compound; system; functional; remark; shortest Ru_ads–Ru_surf distance [Å]
RuO4 adsorbed on the Ru(0001) surface precovered with 5.9 × 10^14 CO/cm²; 1.02 nm² cell; rev-vdW-DF2; "an adsorbed state may be short-lived; it may split as it lands"; 2.48